At the DD-PBE0 on HSE06 geometries level, vanadium at the hafnium position in monoclinic hafnium dioxide (charge 0, spin 1/2, about C1 symmetry, nucleus: O with 1 V at 1.88 Å and 2 Hf at 2.10 to 2.17 Å, 1.88 Å from the atom with the most spin) shows a ¹⁷O isotropic hyperfine coupling constant of 5.86 MHz, an anisotropic part b of the ¹⁷O hyperfine interaction (A∥ = a_iso + 2b) of -4.79 MHz, a quadrupolar coupling constant χ of oxygen-17 of -2.84 MHz and a net spin within the atom's Voronoi cell of -0.006 electrons.